Computed values

At the B2GP-PLYP-D3(BJ)//ωB97X-D3(BJ) level, the reaction Mo(CF$_{3}$)Cl$_{5}$(g) → Mo(CF$_{3}$)Cl$_{4}$(g) + Cl(g) (remark: not checked against measurements) shows a bond dissociation energy at 0 K of 1.74 eV.

At the r2SCAN-D4//ωB97X-D3(BJ) level, CF$_{3}$CHF(g) dissociating to CF$_{3}$(g) and CHF(g) (parent molecule: 1,2,2,2-tetrafluoroethyl radical) (remark: not checked against measurements) shows a bond dissociation energy at 0 K of 3.97 eV.